First-principles data

crystal & space group & system & method & remark & average phonon-defect scattering rate at 2 THz [ns⁻¹] & average phonon-defect scattering rate at 3 THz [ns⁻¹] & average phonon-defect scattering rate at 4 THz [ns⁻¹] & average phonon-defect scattering rate at 6 THz [ns⁻¹] & average phonon-defect scattering rate at 8 THz [ns⁻¹] & average phonon-defect scattering rate at 12 THz [ns⁻¹] \\
\hline
β-SiC & - & Pt_C, defect charge +1, spin moment 1 μB, 1×10²⁰ defects per cm³, phonon-electron scattering not included & HSE06 (partly with r²SCAN force constants) + T-matrix and Boltzmann transport & the same calculation in r2SCAN missed its lab check on dopants that give free carriers; the defect's scattering is probably a little low; leaves out scattering by the defect's spin or reorientation; from a small supercell, whose images affect the defect strongly & 13 & 880 & 70 & 49 & 110 & 130 \\
alpha-Al2O3 & R-3c & As_Al, charge state +2, free-carrier scattering neglected, defect concentration 1 × 10²⁰ cm⁻³ & r²SCAN + T-matrix and Boltzmann transport & this method missed its lab check on dopants that give free carriers; the defect's scattering is probably a little low & 0.36 & 2.3 & 10 & 150 & 120 & 130 \\